Calculations on Sc₅Rh₂ in C2/c with r2SCAN yield a CIELAB lightness L* of 75, a CIE 1976 a* coordinate of 3, a CIELAB yellow-blue coordinate b* of 7 and a chroma in the CIE L*a*b* colour space of 8.
Calculations on Sc3MoRu4 in P4/mmm with r2SCAN yield a CIELAB lightness L* of 78, a CIE 1976 a* coordinate of 3, a CIELAB yellow-blue coordinate b* of 1 and a chroma in the CIE L*a*b* colour space of 3.
Calculations on Ca2MgPd in P4/mmm with r2SCAN yield a CIELAB lightness L* of 84, a CIE 1976 a* coordinate of 6, a CIELAB yellow-blue coordinate b* of 10 and a chroma in the CIE L*a*b* colour space of 12.
Calculations on Mo₂S₃ (molybdenum sesquisulfide) in P2₁/m with r2SCAN yield a CIELAB lightness L* of 70, a CIE 1976 a* coordinate of 0.00, a CIELAB yellow-blue coordinate b* of -2 and a chroma in the CIE L*a*b* colour space of 2.
With r2SCAN, we obtain for V₈Mo₄Cr in C2/m a CIELAB lightness L* of 82, a CIE 1976 a* coordinate of -1, a CIELAB yellow-blue coordinate b* of 3 and a chroma in the CIE L*a*b* colour space of 3.
Calculations on MgHfRhPd in F4̄3m with r2SCAN yield a CIELAB lightness L* of 67, a CIE 1976 a* coordinate of 7, a CIELAB yellow-blue coordinate b* of -1 and a chroma in the CIE L*a*b* colour space of 7.
With r2SCAN, we obtain for Ti₂PdPtZn₄ in P4̄m2 a CIELAB lightness L* of 75, a CIE 1976 a* coordinate of 3, a CIELAB yellow-blue coordinate b* of 7 and a chroma in the CIE L*a*b* colour space of 8.
With r2SCAN, we obtain for ZrNiCu4 in F-43m a CIELAB lightness L* of 82, a CIE 1976 a* coordinate of 5, a CIELAB yellow-blue coordinate b* of 6 and a chroma in the CIE L*a*b* colour space of 8.
With r2SCAN, we obtain for Sc₃TaCo₄ in Pmmm a CIELAB lightness L* of 75, a CIE 1976 a* coordinate of -2, a CIELAB yellow-blue coordinate b* of -3 and a chroma in the CIE L*a*b* colour space of 4.
With r2SCAN+rVV10, we obtain for BaIrGeBi in P4/nmm a CIELAB lightness L* of 76, a CIE 1976 a* coordinate of 1, a CIELAB yellow-blue coordinate b* of 8 and a chroma in the CIE L*a*b* colour space of 8.
With r2SCAN, we obtain for CaSc₃Pt₄ in P4/mmm a CIELAB lightness L* of 80, a CIE 1976 a* coordinate of -4, a CIELAB yellow-blue coordinate b* of 25 and a chroma in the CIE L*a*b* colour space of 25.
With r2SCAN, we obtain for RhAg₂Au₈ in C2/m a CIELAB lightness L* of 85, a CIE 1976 a* coordinate of 2, a CIELAB yellow-blue coordinate b* of 10 and a chroma in the CIE L*a*b* colour space of 10.
Calculations on gamma titanium aluminide with r2SCAN yield a CIELAB lightness L* of 76, a CIE 1976 a* coordinate of 1, a CIELAB yellow-blue coordinate b* of 0.00 and a chroma in the CIE L*a*b* colour space of 1.
Calculations on V₃PtC in Pm3̄m with r2SCAN yield a CIELAB lightness L* of 78, a CIE 1976 a* coordinate of 5, a CIELAB yellow-blue coordinate b* of -2 and a chroma in the CIE L*a*b* colour space of 6.
Calculations on LaPt₂GaAl in P4/nmm with r2SCAN yield a CIELAB lightness L* of 77, a CIE 1976 a* coordinate of 5, a CIELAB yellow-blue coordinate b* of 7 and a chroma in the CIE L*a*b* colour space of 8.
Calculations on Ru₂Al₉ in P2₁/c with r2SCAN yield a CIELAB lightness L* of 77, a CIE 1976 a* coordinate of 0.00, a CIELAB yellow-blue coordinate b* of -1 and a chroma in the CIE L*a*b* colour space of 1.
Calculations on PtVS2 in P63/mmc with r2SCAN yield a CIELAB lightness L* of 72, a CIE 1976 a* coordinate of 3, a CIELAB yellow-blue coordinate b* of -2 and a chroma in the CIE L*a*b* colour space of 3.
Calculations on Sr₂Ni₃PtSb₄ in P4̄m2 with r2SCAN yield a CIELAB lightness L* of 70, a CIE 1976 a* coordinate of 4, a CIELAB yellow-blue coordinate b* of 7 and a chroma in the CIE L*a*b* colour space of 8.
With r2SCAN, we obtain for ScHfZrCu in P4mm a CIELAB lightness L* of 77, a CIE 1976 a* coordinate of 4, a CIELAB yellow-blue coordinate b* of -1 and a chroma in the CIE L*a*b* colour space of 4.
With r2SCAN, we obtain for YAuGa₃ in I4mm a CIELAB lightness L* of 83, a CIE 1976 a* coordinate of 0.00, a CIELAB yellow-blue coordinate b* of 4 and a chroma in the CIE L*a*b* colour space of 4.
Calculations on LaZrSe₃ in Cmcm with r2SCAN+rVV10 yield a CIELAB lightness L* of 58, a CIE 1976 a* coordinate of -2, a CIELAB yellow-blue coordinate b* of -12 and a chroma in the CIE L*a*b* colour space of 12.
With r2SCAN, we obtain for GaHf₅S₈ in C2/m a CIELAB lightness L* of 55, a CIE 1976 a* coordinate of 7, a CIELAB yellow-blue coordinate b* of -1 and a chroma in the CIE L*a*b* colour space of 7.
With r2SCAN+rVV10, we obtain for Sr₂Bi₃ in Immm a CIELAB lightness L* of 78, a CIE 1976 a* coordinate of -3, a CIELAB yellow-blue coordinate b* of 1 and a chroma in the CIE L*a*b* colour space of 3.
Calculations on Sc₄MgCu in P4/mmm with r2SCAN yield a CIELAB lightness L* of 78, a CIE 1976 a* coordinate of -4, a CIELAB yellow-blue coordinate b* of 4 and a chroma in the CIE L*a*b* colour space of 5.
With r2SCAN, we obtain for Rh₃AuZn₄ in Pmmm a CIELAB lightness L* of 79, a CIE 1976 a* coordinate of 0.00, a CIELAB yellow-blue coordinate b* of 2 and a chroma in the CIE L*a*b* colour space of 2.
With r2SCAN, we obtain for Sr₂RhC₂ in P3̄m1 a CIELAB lightness L* of 71, a CIE 1976 a* coordinate of -14, a CIELAB yellow-blue coordinate b* of 8 and a chroma in the CIE L*a*b* colour space of 16.
Calculations on LiTa₃B₈ in P6/mmm with r2SCAN yield a CIELAB lightness L* of 76, a CIE 1976 a* coordinate of 2, a CIELAB yellow-blue coordinate b* of -1 and a chroma in the CIE L*a*b* colour space of 3.
With r2SCAN, we obtain for HfRhCu₄ in F4̄3m a CIELAB lightness L* of 79, a CIE 1976 a* coordinate of -2, a CIELAB yellow-blue coordinate b* of -3 and a chroma in the CIE L*a*b* colour space of 4.
With r2SCAN, we obtain for Mg₄Ga₂Al₅ in P2/m a CIELAB lightness L* of 93, a CIE 1976 a* coordinate of 1, a CIELAB yellow-blue coordinate b* of 0.00 and a chroma in the CIE L*a*b* colour space of 1.
Calculations on YRu in P63/mmc with r2SCAN yield a CIELAB lightness L* of 78, a CIE 1976 a* coordinate of 1, a CIELAB yellow-blue coordinate b* of -4 and a chroma in the CIE L*a*b* colour space of 4.
With r2SCAN, we obtain for Ag₃Al₅ in C2/m a CIELAB lightness L* of 90, a CIE 1976 a* coordinate of 1, a CIELAB yellow-blue coordinate b* of 0.00 and a chroma in the CIE L*a*b* colour space of 1.
With r2SCAN, we obtain for Th2Rh6B in Fm-3m a CIELAB lightness L* of 71, a CIE 1976 a* coordinate of 6, a CIELAB yellow-blue coordinate b* of -3 and a chroma in the CIE L*a*b* colour space of 7.